First-principles data

When Pt on Al2O3 (α) is measured, the work of adhesion is 2.16 J/m² ((0001) face, liquid metal, sessile drop).
Task: estimate the r2SCAN+rVV10 result for corundum-structured Al2O3(01−12) with a Pt(111) overlayer (remark: this method failed a lab check: a work of adhesion's change between two substrates).
Answer: reversible work per unit area to separate the interface into two free surfaces 1.58 J/m2, adhesion work (no more than twice the surface energy of the metal) 1.58 J/m2 and contact angle 104 deg

Q: What does r2SCAN+rVV10 with HSE06 band edges give for I4/mmm Sr2TiO4(001) on top of P63/mmc MoSe2(0001)?
A: The VBO (film − the substrate) is -0.198 eV and the CBO (film − the substrate) is 1.94 eV.

Q: What does r²SCAN give for SrGa2As2O7 [R32]?
A: The modulus of rigidity (G) is 22 GPa and the Young's modulus of elasticity is 59 GPa.

Q: What does r2SCAN+rVV10 with HSE06 band edges give for C2221 BaNb2O6(010) on top of I4/m Ga2Te5(101)?
A: The VBO (film − the substrate) is -3.70 eV and the CBO (film − the substrate) is -0.854 eV.

Q: What does r2SCAN+rVV10 give for a film of P4mm BaTiO3(110) on I-42d CuGaSe2(110)?
A: The work per unit area to separate the interface into two free surfaces is 1.06 J/m2, the minimum atom–atom distance between film and substrate is 1.89 Å and the interfacial dipole shift is -1.50 eV.

Task: estimate the r2SCAN+rVV10 with HSE06 band edges result for P63/mmc Tc(10-11) on I4/m Ga2Te5(101) (remark: this method failed a lab check: a barrier's change between two metals on one substrate).
Answer: n-SBH 1.01 eV and p-SBH 0.484 eV

Q: What does r²SCAN give for the Rh/Al2O3 interface (remark: a learned potential made the glass)?
A: The work function of the metal surface exposed by separating the interface is 4.78 eV and the work per unit area to separate the interface without relaxation is 1.41 J/m2.

Q: What does r2SCAN+rVV10 give for a film of P4mm PbTiO3(100) on P21/m In6S7(100), lattice match 2?
A: The work per unit area to separate the interface into two free surfaces is 0.714 J/m2, the minimum atom–atom distance between film and substrate is 2.46 Å and the interfacial dipole shift is -0.353 eV.

Task: estimate the r2SCAN+rVV10 result for a film of Pm-3m Pd3Sn(111) on Fm-3m Cu(111), lattice match 2.
Answer: work per unit area to separate the interface into two free surfaces 2.91 J/m2, minimum atom–atom distance between film and substrate 2.44 Å and contact potential V_c -0.273 eV

Task: estimate the r2SCAN+rVV10 result for a film of P63/mmc Dy(10-11) on Pm-3m KHgF3(110).
Answer: minimum atom–atom distance between film and substrate 2.05 Å and interfacial dipole shift -1.61 eV

Task: estimate the r2SCAN+rVV10 result for a film of Im-3 IrP3(110) on Pm-3m BaZrO3(110), lattice match 2.
Answer: work per unit area to separate the interface into two free surfaces 1.48 J/m2, minimum atom–atom distance between film and substrate 1.64 Å and interfacial dipole shift 1.13 eV

Q: What does r²SCAN give for orthorhombic Nb2Ni2Si3 [Cmcm]?
A: The incompressibility is 199 GPa.